First-principles data

Crystal & System & Functional & Remark & Result \\
\hline
reaction HMe-amd* → Me-amd* + H* on Al/Cu-terminated θ-CuAl2(101) & HMe-amd: N,N'-dimethylacetamidine, Me-amd: N,N'-dimethylacetamidinate & rev-vdW-DF2 & this method missed its lab check & activation barrier from the adsorbed reactant 0.73 eV; energy of the transition state relative to the gas-phase reactant -0.76 eV \\
the reaction Ru(C6H6)(chd)* → Ru(cyclo[CH2CHCHCHCHCH])(C6H6)* + H* on Ru(0001) precovered with 7.5 CO per nm² & 1.59 nm² cell, chd: 1,3-cyclohexadiene & RPBE//rev-vdW-DF2 & the reactant is unbound in this method, so this means little & activation barrier from the adsorbed reactant 0.00 eV \\
Ir(cycloocta-1,5-diene)(C5H5)_ads → Ir(cyclo[CH₂CH₂CHCHCH₂CHCHCH])(C5H5)_ads + H_ads on the (100) facet of iridium & cod: 1,5-cyclooctadiene & RPBE//rev-vdW-DF2 & - & activation barrier from the adsorbed reactant 0.92 eV; energy of the transition state relative to the gas-phase reactant 0.86 eV \\
the reaction CF2C(O)CHC(CF3)O* → CF2C(O)CC(CF3)O* + H* on Al/Cu-terminated η2-CuAl(001) (axes b < c < a) & - & optB88-vdW//rev-vdW-DF2 & the same calculation in rev-vdW-DF2 missed its lab check & activation barrier from the adsorbed reactant 1.78 eV \\
elementary step CH₂C* → CHC* + H* at the Al/Ru-terminated (110) surface of RuAl & - & r2SCAN+rVV10//rev-vdW-DF2 & the same calculation in rev-vdW-DF2 missed its lab check; the slab's lower magnetic state isn't used & activation barrier from the adsorbed reactant 0.76 eV \\
reaction C5H6* → C5H5* + H* on the Al-terminated Ni₂Al₃(101̄1) surface & - & optB88-vdW//rev-vdW-DF2 & the same calculation in rev-vdW-DF2 missed its lab check & activation barrier from the adsorbed reactant 0.73 eV; energy of the transition state relative to the gas-phase reactant -1.29 eV \\
the reaction CH2CCH* → CHCCH* + H* on Rh(100) & - & optB88-vdW//rev-vdW-DF2 & the same calculation in rev-vdW-DF2 missed its lab check & activation barrier from the adsorbed reactant 0.93 eV \\
AlCl₂F* → AlClF* + Cl* over the clean Al-terminated D023-ZrAl₃(110) surface & - & r2SCAN+rVV10//rev-vdW-DF2 & the same calculation in rev-vdW-DF2 missed its lab check & activation barrier from the adsorbed reactant 0.25 eV; energy of the transition state relative to the gas-phase reactant -2.22 eV \\
CH₂CCH₂(ads) → CH₂CCH(ads) + H(ads) on tetragonal MoSi₂(110) (Mo/Si termination) & - & rev-vdW-DF2 & this method missed its lab check & activation barrier from the adsorbed reactant 0.60 eV; energy of the transition state relative to the gas-phase reactant -1.84 eV \\
reaction HI* → H* + I* on Si-terminated Mo₃Si(110) precovered with 6.7 I per nm² & supercell area of 1.35 nm² & RPBE//rev-vdW-DF2 & - & activation barrier from the adsorbed reactant 0.89 eV; reverse activation barrier from the separately adsorbed products 0.49 eV \\
reaction Si2Cl6* → 2 SiCl3* on Ni/Si-terminated NiSi(111) precovered with 1.9 acac per nm² & 1.54 nm² cell, acac: acetylacetonate & rev-vdW-DF2 & this method missed its lab check on clean surfaces' barriers; DFT didn't follow the whole path; further bonds break past the saddle & activation barrier from the adsorbed reactant 1.16 eV; energy of the transition state relative to the gas-phase reactant 0.53 eV \\
the reaction SiF2CH3* → CH3* + SiF2* on Si/Ti-terminated Ti5Si3(0001) & - & optB88-vdW//rev-vdW-DF2 & the same calculation in rev-vdW-DF2 missed its lab check; the program warned about an electronic state & activation barrier from the adsorbed reactant 1.57 eV \\
reaction Co(tmeda)Cl* → Co(tmeda)* + Cl* on Co/Si-terminated CoSi2(110) & tmeda: tetramethylethylenediamine & RPBE//rev-vdW-DF2 & only an estimate, as no saddle converged & activation barrier from the adsorbed reactant 0.18 eV \\
Al(acac)(CH₃)₂(a) = Al(acac)(CH₃)(a) + CH₃(a) on Mo(111) & acac: acetylacetonate & r2SCAN+rVV10//rev-vdW-DF2 & the same calculation in rev-vdW-DF2 missed its lab check & activation barrier from the adsorbed reactant 0.79 eV; energy of the transition state relative to the gas-phase reactant -3.21 eV \\
dissociation of adsorbed cyclo[C(CH₂O)CHCHCHCH] into cyclo[C(CH₂)CHCHCHCH]* and O* on Pt(111) & - & r2SCAN+rVV10//rev-vdW-DF2 & the same calculation in rev-vdW-DF2 missed its lab check & activation barrier from the adsorbed reactant 0.99 eV \\
the reaction AlCl3* → AlCl2* + Cl* on Al/Ir-terminated IrAl(110) precovered with 9.8 F per nm² & 1.02 nm² cell & RPBE//rev-vdW-DF2 & the surface itself rearranges; the layer rearranges into a lower form than its reference; an adsorbed state may be short-lived; it may split as it lands; the layer has a lower arrangement that the search missed; counts from the reactant's rearranged layer; the search may have missed a lower arrangement of the layer; may include a further rebuilding of the surface & activation barrier from the adsorbed reactant 0.05 eV \\
SiH₂N(CH₃)₂–H bond-breaking step SiH₃N(CH₃)₂* → SiH₂N(CH₃)₂* + H* on Ni-terminated δ-Ni₂Si(100) (b < a < c) with 13.4 Si nm⁻² preadsorbed & supercell area of 1.05 nm² & optB88-vdW//rev-vdW-DF2 & the same calculation in rev-vdW-DF2 missed its lab check on clean surfaces' barriers; the surface itself rearranges & activation barrier from the adsorbed reactant 0.57 eV; energy of the transition state relative to the gas-phase reactant -0.39 eV \\
dissociation step *Hf(HI)NI₂ → *HfNI₂ + *HI on the (100) facet of HfN terminated by both Hf and N & - & rev-vdW-DF2 & this method missed its lab check; freeing the products takes more than this barrier; a reactant or product has no intact minimum & activation barrier from the adsorbed reactant 0.19 eV \\